Simulation summary

Within PBE0-D3(BJ)//ωB97X-D3(BJ), the reactant complex for gas-phase abstraction from PtCl2(CO)2 by GeH3 to give PtCl(CO)2 and GeH3Cl (in the doublet electronic state) (remark: not checked against measurements; strong spin-orbit coupling is left out) is found to have an enthalpy at 298 K relative to the separated reactants of -38.0 kJ/mol.
the gas-phase dissociation ScCp2(SH) → ScCp2 + SH was studied in PBE0-D3(BJ)//ωB97X-D3(BJ) (remark: not checked against measurements), where its bond dissociation energy at 0 K equals 3.78 eV.
A Ga atom (bonded to 4 O; to 5 O without the defect; 2.58 Å from the defect) at an O vacancy with one H 2.0 Å away (charge -1; as H on metal; the missing O was bonded to 1 In and 2 Ga; the metals nearest to the vacant site are In at 1.5 Å, Ga at 2.0 Å, Ga at 2.6 Å, Zn at 3.3 Å and Ga at 3.4 Å) in amorphous In-Ga-Zn-O (In:Ga:Zn = 2:3:1) was studied in r2SCAN meta-GGA (remark: such values missed their lab check; a learned potential made the glass; it may ionize in a larger cell; metals trap two of the electrons, and in HSE06 such forms are almost never as stable as charge +1), where its quadrupole coupling C_Q of ⁷¹Ga equals 16.1 MHz and its field-gradient asymmetry η equals 0.55.
Within r2SCAN with a full core hole, an O atom (neighbours Zn at 1.95 Å (which has 4 O), Zn at 1.96 Å (3 O), Zn at 2.05 Å (3 O), In at 2.13 Å (5 O); 3.35 Å from the defect) at an O vacancy (charge 0; the missing O was bonded to 1 In and 2 Zn; nearest metals Zn at 1.6 Å, In at 1.8 Å, Zn at 2.1 Å, Zn at 3.8 Å and In at 4.0 Å) in low-density a-InGaZnO4 model with ρ = 5.24 g·cm⁻³ (broadening of 1 eV, energy axis shifted so the ZnO peak matches experiment) (remark: not checked against measurements; a learned potential made the glass) is found to have a peak cross-section of the O K-edge absorption (1st of 4 peaks) of 0.98 Mb, a peak cross-section of the O K-edge absorption (2nd of 4 peaks) of 0.72 Mb, a peak cross-section of the O K-edge absorption (3rd of 4 peaks) of 0.69 Mb and a peak cross-section of the O K-edge absorption (4th of 4 peaks) of 0.50 Mb.
the aqueous conversion of [Bi(C2H3O2)(OH)(H2O)4]⁺ (pentagonal pyramidal, singlet, ligand bound by 1 carboxyl O) to [Bi(C2H3O2)(OH)(H2O)2]⁺ (square pyramidal, singlet, ligand bound by 2 carboxyl O) (balanced by liquid water; ligand, in any protonation state: acetate) was studied in LC-ωPBE-D3(BJ)/SMD//B3LYP-D4 with no outer waters (remark: not checked against measurements), where its standard Gibbs energy change at 25 °C equals -15.1 kJ/mol.
Within DFT-LDA, wz-AlN with O impurities on 6.25% of anion lattice sites, compensated by vacancies on 2.08% of cation lattice sites ((0001) film at -1% biaxial strain, Al47N45O3 cell, uniform polarization reversal through the layered hexagonal structure) (remark: the same calculation in r2SCAN+rVV10 missed its lab check; real films switch at far lower fields) is found to have an intrinsic coercive field from the path's steepest slope (forward) of 41.6 MV/cm and an intrinsic coercive field from the path's steepest slope (backward) of 41.6 MV/cm.
Within r2SCAN+rVV10, a bilayer of BiTeCl (Te-Bi-Cl from the bottom) sliding from AbC AbC to AbC BcA stacking (stacking listed bottom to top, anions in uppercase) is found to have a lattice constant (fixed at the lone layer's) of 4.247 Å.
Within rev-vdW-DF2, MoO2Br2 adsorbed on Mo(321) precovered with 7.2 CO per nm² (1.11 nm² cell) (remark: this method missed its lab check on clean surfaces; the layer rearranges into a higher form than its reference, and a lower one may exist; it may split as it lands) is found to have an adsorption energy (negative if bound) of -4.53 eV.